Computed values

Calculations on Ge11MoTe8Se4 (space group P3m1) with hybrid DFT (HSE06) yield a calculated band gap of 0.0 eV.